Computed values

1. MnPtGa (#189): r2SCAN imaginary dielectric function ε<sub>2</sub> (interband only) at 3 eV 13, imaginary dielectric function ε<sub>2</sub> (interband only) at 5 eV 9.0